First-principles data

Formula, System, Method, Remark, ΔE‡ for the hop into a neighboring Ti vacancy [eV]
Sn at an Ti site in a-Ti42Si8N50, avg. over sites, RPBE on r2SCAN geometries, not checked against measurements; a learned potential made the glass; sites were chosen for an easy hop of the host's atom, 0.49
W at an Ti site in a-Ti35Al15N50, avg. over sites, r2SCAN, not checked against measurements; a learned potential made the glass; sites were chosen for an easy hop of the host's atom, 0.74